Computed values

r²SCAN+rVV10 run on hydroxylated monoclinic HfO2(001), with 7.6 bridging OH per nm², surface O atom (bonded to 2 Hf, and to Zr of the adsorbate; 0.1 Å below the adsorbate-free surface's top heavy atom; one of 2 alike) beside reacted ZrCp(NMe2)3 (turned into C11H24N3Zr (with H from the slab, on Hf and O)), coverage 0.95 per nm² (remark: other products may be lower) finished: O–Hf bond length = 2.16 angstrom, O(surface)-Zr(adsorbate) bond distance = 2.11 angstrom